DFT results

We ran DFT-r2SCAN on PdPt3Si2 (space group Pmc2_1, orthorhombic) and found that its ⟨q_Bader⟩(Pd) is -0.09 e, its ⟨q_Bader⟩(Pt) is -0.91 e and its ⟨q_Bader⟩(Si) is 1.41 e.